Calculated properties

Q: What does r²SCAN give for a Zn atom (bonded to 3 O and 1 H; to 5 O without the defect; 1.88 Å from the defect) at an O vacancy holding two H (charge 0; as two H on metals; the missing O was bonded to 2 Ga and 1 Zn; nearest metals Ga at 1.9 Å, Zn at 1.9 Å, Ga at 2.2 Å, Ga at 2.8 Å and In at 3.6 Å) in amorphous In-Ga-Zn-O (In:Ga:Zn = 2:1:1) (remark: not checked against measurements; a learned potential made the glass; includes a lasting rearrangement of the glass; with the core hole its sign may differ)?
A: The initial-state Zn 1s core-level binding energy shift relative to the Zn average in the defect-free film is 0.53 eV and the initial-state Zn 1s core-level binding energy shift relative to the same atom in the defect-free structure is 0.25 eV.